Simulation summary

Calculations on rhombohedral LaSe$_8$Ti$_4$ (space group R$\bar{3}$m, no. 166) with HSE06 yield a theoretical minimum direct band gap of 0.87 eV.
Calculations on monoclinic Cl$_9$Cr$_2$Cs$_3$Li (space group C2/m, no. 12) with HSE06 yield a theoretical minimum direct band gap of 0.56 eV.
With HSE06, we obtain for monoclinic C$_{13}$H$_{10}$FNO (space group P2$_1$, no. 4) a theoretical minimum direct band gap of 3.77 eV and a theoretical band gap with SOC of 3.60 eV.
With HSE06, we obtain for orthorhombic AgBiF$_2$Se (space group Cmcm, no. 63) a theoretical minimum direct band gap of 2.99 eV, a theoretical band gap with SOC of 2.39 eV and a theoretical smallest same-k valence-to-conduction gap with SOC of 2.74 eV.
Calculations on orthorhombic N$_2$OSrW (space group Pca2$_1$, no. 29) with HSE06 yield a theoretical minimum direct band gap of 2.00 eV, a theoretical band gap with SOC of 1.98 eV and a theoretical smallest same-k valence-to-conduction gap with SOC of 1.98 eV.
Calculations on KMn2InBr6 (space group C2/c) with r2SCAN+U+rVV10 yield a theoretical minimum direct band gap of 2.92 eV.
Calculations on triclinic As$_2$C$_4$F$_{16}$N$_2$S$_6$ (space group P$\bar{1}$, no. 2) with HSE06 yield a theoretical minimum direct band gap of 1.23 eV and a theoretical band gap with SOC of 1.23 eV.
With HSE06, we obtain for orthorhombic Br$_2$Cl$_2$CuK$_2$ (space group Fmmm, no. 69) a theoretical minimum direct band gap of 2.56 eV.
With r2SCAN+rVV10, we obtain for LaSb3S6 (space group P21/m) a theoretical minimum direct band gap of 1.15 eV and a theoretical band gap with SOC of 1.08 eV.
With HSE06, we obtain for rhombohedral Ge$_3$H (space group R$\bar{3}$m, no. 166) a theoretical minimum direct band gap of 0.82 eV and a theoretical band gap with SOC of 0.72 eV.
Calculations on monoclinic F$_2$O$_4$V$_3$ (space group C2/m, no. 12) with HSE06 yield a theoretical minimum direct band gap of 2.00 eV.
With GW (G₀W₀@r2SCAN), we obtain for tetragonal Al$_2$CTe (space group I$\bar{4}$2d, no. 122) a theoretical minimum direct band gap of 1.72 eV, a Z(VBM) of 0.78, a QP renormalization factor Z$_{CBM}$ of 0.80, a theoretical band gap with SOC of 1.60 eV and a theoretical smallest same-k valence-to-conduction gap with SOC of 1.60 eV.
With HSE06, we obtain for monoclinic C$_3$H$_3$NO$_2$S$_2$ (space group P2$_1$/c, no. 14) a theoretical minimum direct band gap of 3.18 eV and a theoretical band gap with SOC of 3.07 eV.
With HSE06, we obtain for rhombohedral PaPb$_2$S$_6$Tm (space group R3, no. 146) (remark: 4f levels left out) a theoretical minimum direct band gap of 2.84 eV, a theoretical band gap with SOC of 2.32 eV and a theoretical smallest same-k valence-to-conduction gap with SOC of 2.58 eV.
With GW (G₀W₀@r2SCAN), we obtain for Ag2AlBSe4 (space group I-4) a theoretical minimum direct band gap of 2.58 eV, a Z(VBM) of 0.78, a QP renormalization factor Z$_{CBM}$ of 0.80, a theoretical band gap with SOC of 2.55 eV and a theoretical smallest same-k valence-to-conduction gap with SOC of 2.55 eV.
With HSE06, we obtain for orthorhombic BrClORu (space group Imm2, no. 44) a theoretical minimum direct band gap of 1.98 eV.